Simulation summary

GGA-PBEsol predicts that Zr2B3 in Cmcm (-1% uniaxial strain along [001]) has a volume of 11 Å³/atom.
SevenNet-l3i5 (machine-learned potential) predicts that KIn3P2Te2 in P-4m2 has a lowest optical phonon at the zone centre (negative if imaginary) of 30.82 cm⁻¹.